When Lu2O3(110) covered by cubic ZrO2(110) is calculated with r2SCAN+rVV10, the work of separation W_sep is 3.38 J/m², the minimum atom–atom distance between film and substrate is 2.08 angstrom and the potential step due to the interface dipole is 0.663 eV. When Hf2Ge(211) covered by In(110) is calculated with r2SCAN+rVV10, the work of separation W_sep is 2.17 J/m², the minimum atom–atom distance between film and substrate is 2.77 angstrom and the Φ(film) − Φ(substrate) is -0.169 eV. We ran r2SCAN+rVV10 on Fm-3m Pt(111) on R-3c AlF3(01-12), fit 4 and found that its minimum atom–atom distance between film and substrate is 2.36 angstrom and its potential step due to the interface dipole is 0.297 eV. When a RbN3(100)/hexagonal MoTe2(0001) stack is calculated with r2SCAN+rVV10 with HSE06 band edges, the valence band discontinuity ΔE_v (positive if higher in the film) is -1.09 eV and the conduction band discontinuity ΔE_c (positive if higher in the film) is 3.26 eV. We ran r2SCAN+rVV10 on Pmn21 WTe2(001) on C2/m Nb6C5(110) and found that its work of separation W_sep is 1.32 J/m², its minimum atom–atom distance between film and substrate is 2.77 angstrom and its Φ(film) − Φ(substrate) is 1.32 eV. When Sc2C(0001) covered by Ag3Sn(100) is calculated with r2SCAN+rVV10, the work of separation W_sep is 2.61 J/m², the minimum atom–atom distance between film and substrate is 2.87 angstrom and the Φ(film) − Φ(substrate) is 0.298 eV. When Ca2YNbO6 (space group P21/c) is calculated with r²SCAN, the enthalpy of formation is -3.39 eV atom⁻¹. When Ge(111) covered by SrGd2O4(100), lattice match 3 is calculated with r2SCAN+rVV10, the work of separation W_sep is 0.993 J/m², the minimum atom–atom distance between film and substrate is 1.87 angstrom and the potential step due to the interface dipole is -2.71 eV. We ran r2SCAN+rVV10 on Ba3GeO(010) covered by AlGaN2(100) [wurtzite (11-20)] and found that its work of separation W_sep is 1.19 J/m², its minimum atom–atom distance between film and substrate is 1.77 angstrom and its potential step due to the interface dipole is 1.46 eV. When an InTi gate on HfO2 is calculated with r²SCAN (remark: a learned potential made the glass), the vacuum work function of the separated metal slab is 3.67 eV and the work per unit area to separate the interface without relaxation is 1.81 J/m². When R-3m Sb2Te3(0001) on F-43m BN(110) is calculated with r2SCAN+rVV10 with HSE06 band edges, the valence band discontinuity ΔE_v (positive if higher in the film) is 3.11 eV and the conduction band discontinuity ΔE_c (positive if higher in the film) is -2.47 eV. We ran r2SCAN+rVV10 on hexagonal MoTe2(0001) covered by RbNdS2(0001) and found that its work of separation W_sep is 0.220 J/m², its minimum atom–atom distance between film and substrate is 3.65 angstrom and its potential step due to the interface dipole is -2.23 eV.